Mg3NBi (space group Pm-3m, cubic)
functional: PET-OMat-S+D3(BJ) (machine-learned potential)
remark: without LO-TO splitting
highest Γ-point phonon frequency: 439 1/cm

chalcopyrite zinc tin antimonide, (001) biaxial strain, ε = +1.2%
functional: GGA-PBEsol
remark: without LO-TO splitting
highest Γ-point phonon frequency: 198 1/cm

In3Al3P2As4 (space group P3m1)
functional: r²SCAN
cell length a: 4.111 Å
lattice parameter c: 20.26 Å
volumetric mass density: 4.408 g cm⁻³
nearest-neighbor distance averaged over all atoms: 2.483 Å

FeAu5 (space group Cmmm, orthorhombic)
functional: r²SCAN
volumetric mass density: 17.05 g cm⁻³
nearest-neighbor distance averaged over all atoms: 2.824 Å
cell length a: 4.114 Å
lattice parameter b: 12.44 Å
lattice parameter c: 3.959 Å
average distance from the Fe site to its 12 nearest neighbors: 2.853 Å

V2Te (space group I4/mmm, tetragonal)
functional: GGA-PBEsol
remark: doubtful
ρ × λ (directional average): 9.937 10⁻¹⁶ Ω m²

dimagnesium silicate (space group Cmc21, orthorhombic), (001) biaxial strain, ε = +1.2%
functional: MS0
elastic strain energy: 2.559 meV per atom
average in-plane normal stress (+ tensile, − compressive): 4.246 GPa

Al5BN6 (space group P31m, trigonal), +3% strain applied along the [0001] axis
functional: GGA-PBEsol
remark: without LO-TO splitting
highest Γ-point phonon frequency: 785 1/cm

CuNb2S5O (space group P1, triclinic)
functional: GGA-PBEsol
polycrystalline longitudinal sound velocity: 4.335 km/s
transverse wave speed cT in a polycrystalline solid: 2.350 km/s
Debye temperature from elastic constants: 285.0 K